DFT results

Compound & Symmetry & System & experiment & Theory & Remark & Result \\
\hline
(1 0 0) TiPt₇ surface & I4/mmm, No. 139 & 5.8 Å film & - & MACE-MPA-0 (machine-learned potential) & - & surface energy γ 2.07 J m-2 \\
SnGeC₄Si₂ & I-4, No. 82 & - & - & GFN1-xTB (tight binding) & - & Hill shear modulus 111.7 GPa; Hill Young's modulus EH 278.3 GPa; c11 283.4 GPa; c12 132.5 GPa; c13 131.1 GPa; c33 287.9 GPa \\
AlIn₃O₄ & Amm2, No. 38 & - & - & PBEsol & doubtful & static εr 10.5 \\
BaSrZnAs₂ & Cmc2₁, No. 36 & neutral As vacancy (6-fold site), 30-atom cell, from the pure elements & - & r2SCAN+D4 & doubtful: it includes the strain energy of another functional's geometry & formation enthalpy 3.40 eV \\
(1 0 1) Ta₂W₃ surface & P4/mmm, No. 123 & 12.5 Å film & - & HSE06 & - & calculated E_gap 0.00 eV \\
TaVPt₆ & P4/mmm, No. 123 & - & - & r2SCAN+rVV10 & - & near-Fermi-level density of states (DOS, window half-width ≈ 0.4 eV) 0.522 states/eV per atom; spin polarization near the Fermi level 60.97 %; maximum atom-resolved spin moment 2.055 Bohr magnetons \\
MgSiO3 post-perovskite & Cmcm & Se substituting for Mg, 16.7% Se & undoped MgSiO3 (enstatite, Pbca): band gap = 8.8 eV (300 K, normal-incidence specular reflectance) & mBJ & - & calculated largest spacing between adjacent energy levels near the Fermi level 3.623 eV; calculated energy separation between the highest filled and lowest empty states 3.623 eV \\
(0 1 0) FeBi₂SnO₆ surface & P2₁/c, No. 14 & 12.0 Å film & - & r²SCAN & - & maximum atom-resolved spin moment 3.480 Bohr magnetons \\
Y₃ScO₆ & R-3, No. 148 & vanadium on the Sc site (site 1 of 2), 1 in 4 & - & r2SCAN+rVV10 & - & substitution energy E_sub 2.99 eV \\
HfSSe & C2/m, No. 12 & two-dimensional crystal, 2 layers & - & HSE06+D3(BJ) & - & conduction band minimum below the vacuum level 4.98 eV \\
MgHgZnCdS₄ & Cm, No. 8 & - & - & MS-B86bl & - & E_f -0.69 eV per atom \\
CoPd₃Ni₄ & I4/mmm, No. 139 & - & - & r²SCAN & - & cell parameter a 3.743 Å; unit cell dimension c 14.15 Å; crystal density 10.27 g/cc; average distance from each atom to its closest neighbor 2.550 Å; shortest interatomic distance 2.529 Å \\